DFT results

According to HSE06-D3(BJ)//r2SCAN+rVV10, the reaction Sn* + 4 F* + 2 Htfac(g) → Sn vacancy + SnF2(tfac)2(g) + 2 HF(g) (tfac = trifluoroacetylacetonate) at a top Sn atom (originally bonded to 6 F) on (001) SnF4 surface (1.65 nm^2 surface supercell) (remark: r2SCAN+rVV10 missed its lab check on which materials etch) has an overall reaction energy per atom removed of 3.25 eV.

At the RPBE//r2SCAN+rVV10 level, the reaction Al* + 3 F* + 3 Htfac(g) → Al vacancy + Al(tfac)3(g) + 3 HF(g) (tfac = trifluoroacetylacetonate) at a top Al atom (originally bonded to 5 F) on 5-coordinate surface site on α-AlF3(01-12) (1.92 nm^2 surface supercell) (remark: r2SCAN+rVV10 missed its lab check on which materials etch) shows an overall reaction energy per atom removed of 2.99 eV.